Simulation summary

We ran mBJ on ordered Sn<sub>0.75</sub>Si<sub>0.25</sub>O<sub>2</sub> in R-3 ((0001)-plane biaxial strain: +2.4%, cell clamped out of plane) and found that its CBM effective mass is 0.22 mₑ. When wurtzite InSb in P63mc (+1.2% biaxial strain in the (11-20) plane) is calculated with PET-OMAD-S+D3(BJ) (machine-learned potential), the wavenumber of the lowest-lying optical phonon at the Brillouin zone centre (negative if imaginary) is 28.24 cm-1.